compound; symmetry; functional; result
V6CoSn; Pm-3; r2SCAN meta-GGA; density of states at the Fermi level 1.10 per eV per atom
RbAgInF6; C2; r2SCAN meta-GGA; hole eff. mass (3° from a) 5.9 m0
YVSbO6; Cc; r2SCAN+U; "elastic modulus c44 80.9 GPa; elastic modulus c55 77.8 GPa; elastic modulus c66 77.1 GPa; elastic modulus c15 23.6 GPa; elastic modulus c25 -25.8 GPa; elastic modulus c35 1.0 GPa"
K2Pd(SO4)2; P-1; r2SCAN shifted to the HSE06 gap; "refractive index (589 nm, 22° from c) 1.54; refractive index at 589 nm for light polarized at 27° to b 1.68; refractive index n at 22° from [100] (λ = 589 nm) 1.72"